Computed values

With PBEsol, we obtain for K on Si's site in 3C-SiC (F-43m) (charge +1, 2 unpaired electrons) (remark: one k-point may split these falsely by several percent) a minimum principal value of the onsite force-constant tensor Φii of the potassium atom of 7.1 eV/Å², an on-site force constant of K along the intermediate principal axis of 8.5 eV/Å² and an on-site force constant of K along the stiffest direction of 10.0 eV/Å². Calculations on a potassium substitutional in cubic diamond (carbon) (charge state +1, 2 unpaired electrons) with r2SCAN yield a minimum principal value of the onsite force-constant tensor Φii of the potassium atom of 19.9 eV/Å², an on-site force constant of K along the intermediate principal axis of 22.7 eV/Å² and an on-site force constant of K along the stiffest direction of 45.3 eV/Å². Calculations on K on Mg's site in MgO (Fm-3m) (charge -1) with r2SCAN yield a K self-force constant (same in all directions) of 15.1 eV/Å². Calculations on potassium at an interstitial site in Si (silicon) (defect charge of +1) with PBEsol yield a K self-force constant (same in all directions) of 12.7 eV/Å².